Crystal; Space group; Case; Method; Remark; Result
tetragonal WTeO₆; P4mm; -; GGA-PBEsol; -; computed E_g 0.42 eV
monoclinic ordered Ga₀.₂Al₀.₈Sb; Cm; -; GGA-PBEsol; -; "ρ_calc 4.473 g/cm3; average distance from each atom to its closest neighbor 2.662 Å; cell length a 14.44 Å; unit cell dimension b 4.360 Å; c-axis length 10.66 Å; conventional unit cell angle β 119.6 °"
hexagonal HfMo₅N₆; P-6m2; -; PET-MAD-S 1.6 (machine-learned potential); -; lowest optical phonon frequency at Γ (imaginary shown as negative) 65.72 cm-1
monoclinic ordered InP₀.₃₇₅As₀.₆₂₅; Pm; Pm ordering, 33% unlike pairs; LDA; doubtful: it includes the strain energy of another functional's geometry; energy difference ΔE with respect to the Pm arrangement having 46% dissimilar-atom pairs -0.085 meV/atom
tetragonal PbZrO₃ (lead zirconate); P4mm; -; GGA-PBEsol; -; computed E_g 2.13 eV
cubic NbMn₂Al; Fm-3m; NM calculation; WC; doubtful: it includes the strain energy of another functional's geometry; energy relative to the FM-initialized state 91.43 meV per Mn atom
orthorhombic PdPt₂Se₃; Cmc2₁; -; GGA-PBE; -; "ρ_calc 10.51 g/cm3; average distance from each atom to its closest neighbor 2.570 Å; cell length a 3.816 Å; unit cell dimension b 21.39 Å; c-axis length 5.678 Å; ⟨d_NN⟩ (Se site, 6-fold coordination) 2.707 Å"
tetragonal Sr₂BiVO₆; P4/mmm; -; GGA-PBEsol; not the ground state; "ρ_calc 6.331 g/cm3; average distance from each atom to its closest neighbor 2.119 Å; cell length a 4.142 Å; c-axis length 8.118 Å; ⟨d_NN⟩ (Bi site, 6-fold coordination) 2.133 Å"
rhombohedral GeSi₂N₄; R3m; at a pressure of 16 GPa; HSE06@PBE; -; computed E_g 4.13 eV
Pb2SSe; -; sheet, -1% uniaxial strain in its plane, at right angles to a shortest lattice vector; HSE06@PBE; doubtful; ionization energy 4.71 eV
cubic SnZrO₃; Pm-3m; input space group Pmmm, No. 47; r2SCANh; -; "computed min. direct gap 2.698 eV; E − E(Pm-3m) 0.00 meV/atom"
Cd5Hg3S7Se; R3m; +4.5% uniaxial strain along [0001]; Stillinger-Weber (force field); -; mean atomic volume 25.9 Å³ per atom